DFT results

crystal, symmetry, system, theory, result
LaPdGa₆ intermetallic, "P4/mmm, No. 123", "Ga 2p level, reference: gallium, in space group 64", DFT-r2SCAN, electron binding energy with the Fermi level taken as zero 1116.42 eV; ΔBE 0.02 eV; initial-state term of the binding energy shift ΔEB 0.02 eV; screening contribution to the core-level shift 0.00 eV
BaMo(PO₄)₂, "P-1, No. 2", -, r²SCAN+U, high-frequency edge of the phonon DOS 1179 cm⁻¹